Computed values

Within DFT-r2SCAN, Ta2Co3Si in P63/mmc is found to have a C33 of 493.1 GPa, a C44 of 104.4 GPa, a ν_VRH of 0.279, a longitudinal acoustic velocity (polycrystalline average) of 6.005 km/s, an aggregate shear-wave velocity VS of 3.325 km/s and a Debye temperature (elastic) of 475.4 K.
Within HSE06+D3, bismuth bromide in R-3 is found to have a C33 of 9.72 GPa, a C44 of 2.38 GPa and a ν_VRH of 0.286.
AgBa6Mg in I4/mmm was studied in DFT-HSE06, where its C33 equals 17.36 GPa, its C44 equals 8.70 GPa, its ν_VRH equals 0.217, its longitudinal acoustic velocity (polycrystalline average) equals 2.386 km/s, its aggregate shear-wave velocity VS equals 1.435 km/s and its Debye temperature (elastic) equals 125.7 K.
SiSn in P63mc was studied in DFT-r2SCAN, where its C33 equals 136.8 GPa, its C44 equals 36.17 GPa, its ν_VRH equals 0.229, its empirically estimated Vickers hardness equals 6.349 GPa, its longitudinal acoustic velocity (polycrystalline average) equals 5.167 km/s and its aggregate shear-wave velocity VS equals 3.064 km/s.
Within DFT-PBEsol, BrCl5Cs2Sn in I4mm (at the lattice parameters of Cs2GeCl5Br) is found to have a C33 of 21.75 GPa, a C44 of 10.08 GPa, a ν_VRH of 0.280, a longitudinal acoustic velocity (polycrystalline average) of 2.543 km/s, an aggregate shear-wave velocity VS of 1.406 km/s and a Debye temperature (elastic) of 149.8 K.
Hf3C2N in P-3m1 was studied in DFT-HSE06, where its C33 equals 520.8 GPa, its C44 equals 205.9 GPa, its ν_VRH equals 0.187, its longitudinal acoustic velocity (polycrystalline average) equals 6.388 km/s, its aggregate shear-wave velocity VS equals 3.963 km/s and its Debye temperature (elastic) equals 564.8 K.
Within DFT-HSE06, Mo4CuGeC2 in P-6m2 is found to have a C33 of 278.4 GPa, a C44 of 100.6 GPa, a ν_VRH of 0.312, a longitudinal acoustic velocity (polycrystalline average) of 6.279 km/s, an aggregate shear-wave velocity VS of 3.285 km/s and a Debye temperature (elastic) of 466.8 K.
Within DFT-r2SCAN, BrMgO6Tl in P312 is found to have a C33 of 185.9 GPa, a C44 of 30.30 GPa, a ν_VRH of 0.333, a longitudinal acoustic velocity (polycrystalline average) of 5.457 km/s, an aggregate shear-wave velocity VS of 2.730 km/s and a Debye temperature (elastic) of 403.3 K.
Within DFT-r2SCAN, NaCaLaBr6 in P3 (on the lattice of NaPbLaBr6) is found to have a C33 of 39.36 GPa, a C44 of 17.66 GPa, a ν_VRH of 0.319, a longitudinal acoustic velocity (polycrystalline average) of 3.276 km/s, an aggregate shear-wave velocity VS of 1.690 km/s and a Debye temperature (elastic) of 182.9 K.
Within DFT-PBEsol, RhPdIn2 in P4/mmm (started as P4/mmm (form 1)) is found to have a C33 of 169.4 GPa, a C44 of 73.06 GPa, a ν_VRH of 0.391, a longitudinal acoustic velocity (polycrystalline average) of 4.340 km/s, an aggregate shear-wave velocity VS of 1.833 km/s and a Debye temperature (elastic) of 241.6 K.
Br4K2Mn in I4/mmm was studied in DFT-r2SCAN (remark: not the ground state), where its C33 equals 37.65 GPa, its C44 equals 5.81 GPa, its largest local spin magnetic moment μ_spin equals 4.612 μ_B, its ν_VRH equals 0.313, its longitudinal acoustic velocity (polycrystalline average) equals 3.132 km/s and its aggregate shear-wave velocity VS equals 1.633 km/s.
CsAgPtF6 in P312 was studied in DFT-PBEsol, where its C33 equals 22.58 GPa, its C44 equals 10.19 GPa, its ν_VRH equals 0.375, its longitudinal acoustic velocity (polycrystalline average) equals 2.566 km/s, its aggregate shear-wave velocity VS equals 1.147 km/s and its Debye temperature (elastic) equals 140.3 K.
Ni2Al3 in P-3m1 (on the lattice of Rh2Al3) was studied in DFT-r2SCAN, where its C33 equals 185.0 GPa, its C44 equals 74.71 GPa, its ν_VRH equals 0.158, its longitudinal acoustic velocity (polycrystalline average) equals 6.433 km/s, its aggregate shear-wave velocity VS equals 4.101 km/s and its Debye temperature (elastic) equals 541.0 K.
Within optB88-vdW, lead metatantalate in P4/mmm is found to have a C33 of 377.2 GPa, a C44 of 55.85 GPa, a ν_VRH of 0.316, a longitudinal acoustic velocity (polycrystalline average) of 6.195 km/s, an aggregate shear-wave velocity VS of 3.212 km/s and a Debye temperature (elastic) of 443.3 K.
Within DFT-PBEsol, CuPd2Pt3 in P-3m1 is found to have a C33 of 347.9 GPa, a C44 of 46.43 GPa, a ν_VRH of 0.368, a longitudinal acoustic velocity (polycrystalline average) of 4.486 km/s, an aggregate shear-wave velocity VS of 2.049 km/s and a Debye temperature (elastic) of 283.3 K.
BeGeNa2P2 in P3m1 was studied in DFT-PBEsol, where its C33 equals 65.16 GPa, its C44 equals 9.36 GPa and its ν_VRH equals 0.270.
yttrium sulfide in P-3m1 was studied in DFT-PBEsol, where its C33 equals 84.72 GPa, its C44 equals 44.19 GPa, its ν_VRH equals 0.384, its longitudinal acoustic velocity (polycrystalline average) equals 4.901 km/s, its aggregate shear-wave velocity VS equals 2.126 km/s and its Debye temperature (elastic) equals 253.0 K.
Within DFT-PBEsol, Ta4V5 in P-3m1 is found to have a C33 of 253.2 GPa, a C44 of 60.00 GPa, a ν_VRH of 0.388, a longitudinal acoustic velocity (polycrystalline average) of 4.700 km/s, an aggregate shear-wave velocity VS of 2.013 km/s and a Debye temperature (elastic) of 274.0 K.
molybdenum mononitride in P6_3/mmc was studied in DFT-PBEsol, where its C33 equals 807.7 GPa, its C44 equals 237.0 GPa, its ν_VRH equals 0.252, its longitudinal acoustic velocity (polycrystalline average) equals 8.595 km/s, its aggregate shear-wave velocity VS equals 4.949 km/s and its Debye temperature (elastic) equals 763.9 K.
Within DFT-r2SCAN, CuGa2Te4 in I-42m (started as I-42m) is found to have a C33 of 50.75 GPa, a C44 of 23.22 GPa, an energy relative to the Fmm2 phase of -0.85 meV per atom, a ν_VRH of 0.294, a longitudinal acoustic velocity (polycrystalline average) of 3.172 km/s and an aggregate shear-wave velocity VS of 1.713 km/s.
Within rev-vdW-DF2, Ca2PbCl6 in P-31m is found to have a C33 of 18.24 GPa, a C44 of 5.58 GPa and a ν_VRH of 0.286.
OSeZn2 in P-4m2 was studied in DFT-r2SCAN, where its C33 equals 102.7 GPa, its C44 equals 38.83 GPa, its ν_VRH equals 0.341, its longitudinal acoustic velocity (polycrystalline average) equals 4.978 km/s, its aggregate shear-wave velocity VS equals 2.443 km/s and its Debye temperature (elastic) equals 321.6 K.
Within DFT-PBEsol, SrTiF6 in R-3m (on the lattice of SrCrF6) is found to have a C33 of 165.9 GPa, a C44 of 23.43 GPa, a ν_VRH of 0.356, a longitudinal acoustic velocity (polycrystalline average) of 5.122 km/s, an aggregate shear-wave velocity VS of 2.420 km/s and a Debye temperature (elastic) of 350.2 K.
Br6PdSr in R-3 was studied in DFT-PBEsol, where its C33 equals 41.27 GPa, its C44 equals 10.43 GPa, its aggregate shear-wave velocity VS equals 1.281 km/s and its Debye temperature (elastic) equals 139.5 K.